First-principles data

compound; system; method; remark; result
transformation of HF plus Ga(OH)2(NH2)(H2O) into NH3 plus GaF(OH)2(H2O) under aqueous conditions; 1 M undissociated species in pure water, implicit solvent only; ωB97M-V/SMD//B3LYP-D4; "checked against only a few measurements; the continuum hydrates HF too weakly"; "ΔG at 25 °C -1.8 kJ/mol; electronic energy change of the reaction 3.5 kJ/mol"
monoclinic ZrO2(-111), hydroxylated (4.5 bridging OH per nm²); bis(ethylcyclopentadienyl)ruthenium adsorbed, 1.33 nm² periodic slab model; transition-state theory on HSE06-D3(BJ)//r2SCAN+rVV10; not checked against measurements; "Arrhenius desorption activation energy of the intact molecule at 250 °C 1.20 eV; log10 k_des (k_des in s⁻¹) for desorption of the intact molecule at 150 °C 3.5; log10 k_des (k_des in s⁻¹) for desorption of the intact molecule at 250 °C 6.2; log10 k_des (k_des in s⁻¹) for desorption of the intact molecule at 350 °C 8.1; log10 k_des (k_des in s⁻¹) for desorption of the intact molecule at 450 °C 9.4"
amorphous InGaZnO4; "O atom (bonded to 1 In and 2 Ga; 3.14 Å from the defect) at an O vacancy holding one H (charge -1; as H on metal; the missing O was bonded to 2 In and 2 Zn; nearest metals In at 2.0 Å, Zn at 2.0 Å, In at 2.5 Å, Zn at 2.8 Å and Ga at 3.6 Å)"; HSE06 on r2SCAN geometries; "such values missed their lab check; a learned potential made the glass; it may ionize in a larger cell; metals trap two of the electrons, and in HSE06 such forms are almost never as stable as charge +1"; oxygen-17 quadrupolar coupling C_Q 4.68 MHz
the reaction CCCCC* → CCCC* + C* on Mo(321); -; harmonic transition-state theory on rev-vdW-DF2; this method missed its lab check on barriers; "log10 kf(200 °C) in s⁻¹ 5.8; log10 kf(300 °C) in s⁻¹ 7.1; log10 kf(400 °C) in s⁻¹ 8.0; log10 kb (s⁻¹ per site, unit coverages) at 300 °C 6.6"
the gas-phase reaction SeH(nPr) → SeH2 + propene; -; ωB97M-V//PBE0-D3(BJ); not checked against measurements; "heat of reaction at 298 K (ΔH, negative if exothermic) 74.7 kJ/mol; ΔG_rxn at 298 K and 1 bar 31 kJ/mol; ΔG_rxn at 500 K and 1 bar 0.0 kJ/mol; ΔG_rxn at 700 K and 1 bar -30 kJ/mol"
Cr on Se's site in free-standing monolayer 2H-MoSe2; -; r2SCAN+rVV10; "a lower bound, as the guest's own compounds aren't counted; not checked against measurements"; "formation energy at q = 0 under molybdenum-rich conditions with body-centered cubic chromium as the Cr source 2.67 eV; formation energy at q = 0 under selenium-rich conditions with body-centered cubic chromium as the Cr source 3.70 eV"
the gas-phase reaction SiMe2(NMe2)2 + NH3 → SiMe2(NH2)(NMe2) + HNMe2; -; PBE0-D3(BJ); -; "imaginary frequency of the transition state (absolute value) 1082 cm^-1; r‡(N···H), breaking 1.348 Å; r‡(Si···N), breaking 1.942 Å; N···H separation in the TS structure for the nascent bond 1.212 Å; Si···N separation in the TS structure for the nascent bond 2.085 Å"
the reaction CH3C(C)CH3* + O* → CH3C(C)CH2* + OH* on W(110); -; rev-vdW-DF2; -; "d(C–H) at the transition state for the bond being cleaved 1.54 Å; TS H···O distance (bond formation) 1.14 Å; magnitude of the TS imaginary frequency with the slab atoms held fixed 1002 cm^-1; net Bader charge of the adsorbate at the transition state -1.71 e; zero-point vibrational energy correction to the forward reaction barrier -0.12 eV"
gaseous Mo(EtCp)(CO)(NO); name: carbonyl(ethylcyclopentadienyl)(nitrosyl)molybdenum; B2GP-PLYP-D3(BJ)//ωB97X-D3(BJ); "not checked against measurements; the double hybrid and the other functionals disagree; spin-contaminated"; "vertical IE 7.97 eV; adiabatic ionization energy (AIE) 7.62 eV"
sapphire (aluminium oxide); diffusion of the Cl_O-V_O complex, path: the lowest for long-range travel within one plane, charge +1; r2SCAN; "a doubtful electronic state; not checked against measurements"; barrier height for migration 4.82 eV
Cl-passivated Si(001)-2×1; band of the antisymmetric Ge-H stretch of GeH3 bonded to Ge (2 modes per cell) at the reacting site after the step GeH4(g) + Cl* → GeH3* + HCl(g) (at a surface Ge atom next to Si), slab model with a cell area of 2.4 nm²; PBEsol; "not checked against measurements; the product may have lower forms"; per-cell infrared absorption intensity for light polarized normal to the surface 0.6 km/mol
HfSiO4 in non-crystalline form; one Kr atom; transition-state theory on PBE0-D3(BJ) on r2SCAN+rVV10 geometries; "not checked against measurements; a learned potential made the glass; uncertain by an order of magnitude or more; a real film may be far more permeable; in some cells the top is approximate, as no saddle converged"; "log10 of the permeation coefficient in mol/(m·s·Pa) (low-pressure limit, 25 °C, median of 5 cells) -59.9; log10 of the permeation coefficient in mol/(m·s·Pa) (low-pressure limit, 200 °C, median of 5 cells) -43.1; log10 of the permeation coefficient in mol/(m·s·Pa) (low-pressure limit, 400 °C, median of 5 cells) -34.5; log10 of the permeation coefficient in mol/(m·s·Pa) (low-pressure limit, 900 °C, median of 5 cells) -25.9"